clean p(2×2)-reconstructed Si(100) surface with asymmetric dimers, band of the Mo-Cl stretch of Cl bonded to Mo (mixed with the motion of the slab's own bonds; one mode per cell) at the reacting site after the step MoO2Cl2 → MoO2Cl* + Cl*, A_cell = 1.2 nm²
functional: PBEsol
remark: the product may have lower forms; less sure, as it couples to atoms that were held
harmonic wavenumber: 381 cm-1

alpha-aluminum oxide (space group R-3c), carbon-germanium pair (CAl–GeAl), charge +2, C3 symmetry, local vibrational mode: the highest of 2, 2-fold degenerate
functional: RPBE at r2SCAN's lattice
remark: its lab check passed, but had no case like this
harmonic wavenumber: 1376 cm-1

OH-terminated α-cristobalite SiO₂(101) with 4.9 single Si-OH groups per nm², band of the torsion of OH bonded to Si (one mode per cell) at the reacting site after the step O-H* + Si(nPr)(OMe)3 → O-Si(nPr)(OMe)2* + MeOH, A_cell = 1.6 nm²
functional: r2SCAN+rVV10
remark: such values missed their lab check in r2SCAN+rVV10; the product may have lower forms
harmonic wavenumber: 841 cm-1

hydroxylated (-111) surface of monoclinic HfO₂ with 2.3 terminal OH/nm² and 2.3 bridging OH/nm², band of the Mo-Cl stretch of Cl bonded to Mo (mixed with the skeletal bend at Hf bonded to seven O; 2 modes per cell) at the reacting site after the step O-H* + MoO2Cl2 → O-MoO2Cl* + HCl, A_cell = 1.3 nm²
functional: rev-vdW-DF2
remark: such values missed their lab check in r2SCAN+rVV10; the product may have lower forms; less sure, as it couples to atoms that were held
harmonic wavenumber (intensity-weighted mean): 404 cm-1

4H-SiC (space group P63mc), interstitial C next to interstitial O, 4H polytype, charge 0, C1 symmetry, local vibrational mode: the 3rd highest of 6, shared by the defect's C and O
functional: r2SCAN
harmonic wavenumber: 1020 cm-1
harmonic wavenumber (¹³C in place of ¹²C at the defect's C): 1016 cm-1
harmonic wavenumber (¹⁸O in place of ¹⁶O at the defect's O): 993 cm-1
harmonic wavenumber (¹³C in place of ¹²C at a C 1.48 Å from the defect's O): 1012 cm-1

wurtzite GaN (space group P63mc), Li on Ga's site next to interstitial Li, charge -1, Cs symmetry, local vibrational mode: the highest of 9 found about its light atoms
functional: HSE06 at r2SCAN's lattice
remark: further local modes may be missing
harmonic wavenumber: 804 cm-1

h-boron nitride (space group P6₃/mmc), boron-hydrogen pair (B_N–Hᵢ), at the measured lattice, charge -1, Cs symmetry, local vibrational mode: the only one, mainly a stretch of B-H
functional: PBEsol
harmonic wavenumber: 2436 cm-1

β-Ga2O3 (space group C2/m), Ge on Ga's site next to interstitial H, charge 0, at a 4-fold site of Ga, C1 symmetry, local vibrational mode: the 2nd highest of 3, mainly a stretch of Ga-H
functional: RPBE at r2SCAN's lattice
harmonic wavenumber: 1348 cm-1

β-Si₃N₄(0001) surface terminated with 6.0 NH₂ and 6.0 NH per nm², band of the symmetric N-H stretch of NH2 bonded to Si (one mode per cell) at the reacting site after the step Mo(CO)6 → Mo(CO)5* + CO, A_cell = 1.5 nm²
functional: r2SCAN+rVV10
remark: such values missed their lab check in r2SCAN+rVV10; the product may have lower forms
harmonic wavenumber: 3496 cm-1
anharmonic wavenumber (Morse estimate): 3338 cm-1
harmonic wavenumber with D in place of H: 2529 cm-1

w-aluminum nitride, scandium-hydrogen pair (Sc_Al–Hᵢ), charge -1, Cs symmetry, local vibrational mode: the 3rd highest of 3
functional: RPBE at r2SCAN's lattice
harmonic wavenumber: 1268 cm-1

HfZrO4 (space group Pc), Ti on Hf's site next to interstitial H, polar orthorhombic phase, Hf and Zr in alternate (001) planes, charge +1, C1 symmetry, local vibrational mode: the 2nd highest of 2, a bend or wag of H across its bond to O
functional: HSE06 at r2SCAN's lattice
harmonic wavenumber: 954 cm-1

gaseous ReH3⁻, quartet, anion of: rhenium trihydride
functional: ωB97X-D3(BJ)
remark: the ion may have a lower form
harmonic wavenumber (mode 1 of 6 in ascending order): 368 cm-1
harmonic wavenumber (mode 2 of 6 in ascending order): 468 cm-1
harmonic wavenumber (mode 3 of 6 in ascending order): 791 cm-1
harmonic wavenumber (mode 4 of 6 in ascending order): 1561 cm-1
harmonic wavenumber (mode 5 of 6 in ascending order): 1879 cm-1
harmonic wavenumber (mode 6 of 6 in ascending order): 1943 cm-1

gaseous C(OH)⁺, singlet, cation of: hydroxocarbon
functional: ωB97X-D3(BJ)
harmonic wavenumber (mode 1 of 4 in ascending order): 167 cm-1
harmonic wavenumber (mode 2 of 4 in ascending order): 175 cm-1
harmonic wavenumber (mode 3 of 4 in ascending order): 1987 cm-1
harmonic wavenumber (mode 4 of 4 in ascending order): 3461 cm-1

clean Ru(0001), band of the antisymmetric C-H stretch of CH3 bonded to Si (2 modes per cell) at the reacting site before the step Cl* + SiMe3* → SiMe3Cl (earlier: SiMe3Cl dissociates at its bond to Cl), A_cell = 1.0 nm²
functional: PBEsol
remark: such values missed their lab check in r2SCAN+rVV10
harmonic wavenumber (intensity-weighted mean): 3034 cm-1